DFT results

compound & space group & case & theory & remark & result \\
\hline
PuF3 & P63/mmc & - & r²SCAN & - & largest spin moment on one atom 4.474 μB \\
C$_5$H$_4$Br$_2$OS$_2$ & C2/c & - & rVV10 & - & shear modulus (Hill average) 8.15 GPa; Young's modulus (Hill average) 20.76 GPa; Poisson's ratio (Hill average) 0.273 \\
ordered In$_{0.5}$Al$_{0.5}$P$_{0.25}$As$_{0.75}$ & Cmm2 & - & HSE06 & - & longest distance from In to its first shell of neighbours 2.612 Å \\
Ni$_7$Pt$_5$ & Pmmm & - & MEAM (force field) & without LO-TO splitting & highest zone-center phonon 253 cm⁻¹ \\
Ni$_2$FeSe$_4$ & C2/m & up-up-down spin configuration & OFR2 & - & density of states within about 0.4 eV of the Fermi level 0.706 states/eV per atom; spin polarisation near the Fermi level -5.30 %; largest spin moment on one atom 1.289 μB \\
Os$_3$Mo & Pmmn & (100) biaxial strain, ε = +0.75% & PBEsol & - & density of states within about 0.2 eV of the Fermi level 0.766 states/eV per atom; energy relative to the unstrained cell 3.786 meV/atom; mean in-plane stress, positive in tension 5.550 GPa \\
Na4CsH5 & R-3m & - & LDA & doubtful: it includes the strain energy of another functional's geometry & formation energy -0.32 eV per atom \\
Si$_4$CSn$_3$ & Pmm2 & (001) biaxial strain, ε$_∥$ = +2%, ε$_⊥$ = 0 & r²SCAN & - & theoretical band gap 0.00 eV \\